formula, symmetry, system, functional, e²qQ/h of ²⁷Al [MHz], quadrupole asymmetry parameter, spin-up minus spin-down electron count in the atom's Voronoi cell [electrons]
alpha-Al2O3, R-3c, "Nb on Al's site, charge 0, spin 1, about C3 symmetry, nucleus: Al with 6 O at 1.84 to 2.01 Å, 2.78 Å from the atom with the most spin", hybrid DFT (HSE06), 3.49, 0.00, 0.001